DFT results

| crystal | space group | system | method | remark | formation energy in the -2 charge state with the Fermi level at the valence band maximum [eV] |
|---|---|---|---|---|---|
| orthorhombic B5 Lu3 O12 | Pmna | C at the O position, site 4g at 0.25 0.66 0.25, in the growth that favours it most | r2SCAN with HSE06 band edges | further charges may be stable | 12.31 |